First-principles data

r2SCAN meta-GGA run on Li3Sb in Fm-3m (remark: without LO-TO splitting) finished: highest optical phonon frequency at Γ = 337 cm^-1
r2SCAN meta-GGA run on IrInScO6 in P-31c, #163, for T = 300 K finished: median free path ℓ of the phonons that carry heat = 64 nm, median v_g of heat-carrying phonons = 2.9 km/s, τ_median of heat-conducting phonons = 22 ps
r2SCAN meta-GGA run on Cr3NiMg2S8 in R-3m, #166 finished: average self-force constant of Mg = 111 N/m, average self-force constant of Ni = 160 N/m, average self-force constant of Cr = 193 N/m, average self-force constant of S = 138 N/m
HSE06 with spin–orbit coupling run on MoMgO4 in Cmcm, #63, free carriers (electrons) (remark: The electrons are so heavy that they may hop rather than move in bands, which the calculation assumes) finished: Seebeck coefficient at 900 K and a carrier concentration of 1e+18 cm⁻³ = -890 μV/K, Seebeck coefficient at 900 K and a carrier concentration of 1e+19 cm⁻³ = -692 μV/K, Seebeck coefficient at 900 K and a carrier concentration of 1e+20 cm⁻³ = -493 μV/K, Seebeck coefficient at 900 K and a carrier concentration of 1e+21 cm⁻³ = -294 μV/K